{"formula": "MoWIrCu", "sg": "F222, orthorhombic", "xc": "TM", "DOS within ~0.4 eV of E_F [states/eV per atom]": 0.926}